First-principles data

1. C16H48Si8 (P-1): r2SCAN+rVV10 electron mass (at 2° from c) 4.8 m_e, electron mass (at 15° from the normal to the bc plane) 36 m_e
2. CoP2 (P21/c): r2SCAN+SOC valence spin splitting 0.00 meV, valence spin splitting coefficient α 0.00 eV Å, conduction spin splitting 0.00 meV, conduction spin splitting coefficient α 0.00 eV Å
3. BaMgAuSn$_{2}$ (No. 119): r²SCAN field gradient Vzz (Ba) 2.31 ×10²¹ V/m², field gradient's asymmetry (Ba) 0.00, quadrupole coupling size (Ba) 13.2 MHz, highest NQR line (Ba) 6.59 MHz, field gradient Vzz (Mg) -0.97 ×10²¹ V/m², field gradient's asymmetry (Mg) 0.00
4. Na$_{2}$PdBr$_{6}$ (No. 14): r2SCAN+rVV10 hole mass (at 16° from the normal to the ab plane) 2.8 m_e, hole mass (along b) 5.3 m_e, hole mass (at 16° from a) 8.9 m_e
5. Hf$_{2}$NiPt (No. 11): r²SCAN calculated band gap 0.0 eV
6. La$_{3}$Ru$_{2}$Ga$_{7}$ (No. 65): r²SCAN resistivity times mean free path along worst axis 34.8 ×10⁻¹⁶ Ω m²
7. ZnMnO(AsO$_{4}$) (No. 62): HSE06 sizes of the largest moments within atomic spheres (Mn) 3.36 μB
8. BaAlSn$_{2}$ (No. 63): r²SCAN interband ε2 (3 eV) 17, interband ε2 (5 eV) 5.2
9. Pd3Au4Bi (I4/mmm): r²SCAN colour CIELAB (L*) 83, colour CIELAB (a*) 0.00, colour CIELAB (b*) 5, colour CIELAB (C*) 5
10. Ni$_{2}$SnAs (No. 59): r²SCAN bulk modulus 138 GPa
11. Y$_{4}$Cu$_{3}$Zn (No. 47): r²SCAN energy of formation -0.3 eV per atom
12. BaLa2O4 (Fd-3m): r²SCAN mean Bader basin volume (Ba) 30.3 Å³, mean Bader basin volume (La) 19.6 Å³, mean Bader basin volume (O) 18.7 Å³
13. RhCu$_{6}$Au$_{2}$ (No. 191): r²SCAN volume 13 Å³ per atom
14. C$_{9}$H$_{8}$N$_{3}$O$_{5}$SV (No. 11): r2SCAN+rVV10 energy above hull 257 meV/atom, cohesive energy 5.09 eV/atom, density 1.93 g/cm³
15. PbHgGa2I8 (C2/m): r2SCAN+rVV10 mean Bader charge (Pb) 1.05 e, mean Bader charge (Hg) -0.02 e, mean Bader charge (Ga) 1.04 e, mean Bader charge (I) -0.39 e
16. Rb$_{2}$Sc$_{2}$PaTe$_{6}$ (No. 12): r2SCAN+rVV10 net moment 0.1 μB per atom
17. Y$_{4}$AuSe$_{2}$S (No. 10): r²SCAN mean interband ε2 from 800 to 2500 nm 22
18. Y$_{2}$NpO$_{6}$ (No. 71): r²SCAN magnetisation 0.10 T
19. Rb$_{2}$NaIrH$_{6}$ (No. 225): r²SCAN mean Bader charge (Rb) 0.78 e, mean Bader charge (Na) 0.86 e, mean Bader charge (Ir) 0.18 e, mean Bader charge (H) -0.43 e
20. cubic double perovskite Sr$_{2}$MgTeO$_{6}$: r²SCAN field gradient Vzz (Sr) 0.00 ×10²¹ V/m², field gradient Vzz (Mg) 0.00 ×10²¹ V/m², field gradient Vzz (Te) 0.00 ×10²¹ V/m², field gradient Vzz (O) 10.0 ×10²¹ V/m², field gradient's asymmetry (O) 0.00, quadrupole coupling size (O) 6.19 MHz
21. CaCu$_{2}$Ga$_{5}$ (No. 71): r²SCAN (remark: metallic, and in good metals electrons carry most of the heat) bulk over shear modulus 1.84, longitudinal sound speed 4.61 km/s, transverse sound speed 2.59 km/s, mean sound speed 2.88 km/s, Debye temperature 333 K, minimum lattice thermal conductivity 0.82 W/(m K)
22. NaAuPo (No. 62): r2SCAN+rVV10 electrons per atom (filled shells, Au 5d) 9.7, band centre from the valence band top (filled shells, Au 5d) -3.60 eV, electrons per atom (filled shells, Po 6p) 4.7, band centre from the valence band top (filled shells, Po 6p) -1.92 eV
23. CaAgSeI (No. 166): r2SCAN+rVV10 nearest neighbours (Ag–Se) 2.73 Å, nearest neighbours (Ca–Se) 2.96 Å, nearest neighbours (Ca–I) 3.11 Å
24. LiVTe3O12 (P2): r2SCAN+SOC r2SCAN gap with the coupling 2.09 eV